Simulation summary

amorphous InGaZnO4 (a-InGaZnO4), Zn atom (bonded to 5 O; 3.39 Å from the defect) at an O vacancy (charge +2; the missing O was bonded to 4 Zn; nearest metals Zn at 2.3 Å, Zn at 2.4 Å, Zn at 2.4 Å, Zn at 3.3 Å and Zn at 3.4 Å) | LAK on r2SCAN geometries (remark: such values missed their lab check; a learned potential made the glass; the sign means little, as η is near 1) | ⁶⁷Zn C_Q -13.9 MHz
wurtzite Al0.67Sc0.33N doped with 16.7% Y on the cation sites, (0001) layer under equibiaxial strain of -1%, one Al24Sc16Y8N48 special quasi-random cell, domain-wall-free polarity inversion through the h-BN-like layered structure | DFT (LDA) (remark: the same calculation in r2SCAN+rVV10 missed its lab check; real films switch at far lower fields) | homogeneous-switching coercive field from the path's steepest slope, forward 18.2 MV/cm | homogeneous-switching coercive field from the path's steepest slope, backward 17.9 MV/cm
non-crystalline LaAlO3, reaction La-O + H2 → La-H + H-O of one molecule with one La-O bond, one representative site: d(La–O) = 2.68 Å, attacked La neighbors 6 O, leaving O neighbors 1 Al + 3 La, ∠La–O–X = 92°, 100°, 141° from this bond | r2SCAN+rVV10 (remark: a learned potential made the glass; other bonds change too; the attacked bond doesn't fully break) | ZPE correction to the barrier measured from the separated reactants (free gas and empty glass) 0.18 eV | ZPE-corrected minus uncorrected reaction energy (both measured from the free gas and the empty glass) 0.22 eV
Sn-doped polar orthorhombic ZrO2 (Pca2₁) with Sn on 6.25% of cation sites, (111) film, biaxial strain ε = 0%, one quasi-random cation arrangement in a Zr30Sn2O64 cell | DFT (r2SCAN) (remark: not checked against measurements) | mean static k value at fixed strain 25.8 | static relative permittivity ε_r along the film normal at constant strain 25.2 | ε_∞ (mean) 5.00 | static dielectric constant along the long a axis at fixed strain 21.1 | b-axis static k value at fixed strain 27.5 | static relative permittivity ε_r along the polar c-axis at constant strain 28.9
a-In-Ga-O (cation ratio In:Ga = 1:1), Ga atom (bonded to 5 O at 1.85 to 2.10 Å), sample 7, generated by quenching, no defect introduced | r2SCAN with semicore states (remark: such values missed their lab check; a learned potential made the glass) | nuclear quadrupole coupling constant C_Q of ⁷¹Ga -19.2 MHz
pristine GaAs(110), etch step (*As)2(*AsF)GaF → the surface without it + GaF(g) (GaF leaving; once the site has reacted with 1 F2), computational cell spanning 1.35 nm² in the surface plane | rev-vdW-DF2//r2SCAN+rVV10 (remark: not checked against measurements) | net energy change of the reaction ending in isolated products 1.87 eV | desorption energy of the gas-phase product 0.77 eV
As on Ga's site with added H near the interface of Al2O3 on cation-terminated In0.5Ga0.5As(001), In0.5Ga0.5As side, 3.1 Å from interface 1, i.e. the upper (001) face of In0.5Ga0.5As with cation termination meeting Al2O3 | hybrid DFT (HSE06) (remark: one site in one model; one charge is only metastable; the passivant doesn't stay bonded at the defect; its depth differs with its charge; this method missed its lab check) | (+1/0) charge transition level above the VBM of In0.5Ga0.5As 0.87 eV | (+1/-1) charge transition level above the VBM of In0.5Ga0.5As 0.80 eV
reaction NiCp(NO)(g) + 2 SiH4(g) → NiSi2(s) + 1/2 CpH(g) + 5/4 C2H4(g) + NH3(g) + H2O(g) | RPBE//rev-vdW-DF2 (remark: this method missed its lab check, putting depositions too far uphill) | ΔE_el for the reaction -4.27 eV | Δ_rG at 200 °C, p_i = 1 bar for every gas -4.28 eV | Δ_rG at 300 °C, p_i = 1 bar for every gas -4.39 eV | Δ_rG at 400 °C, p_i = 1 bar for every gas -4.50 eV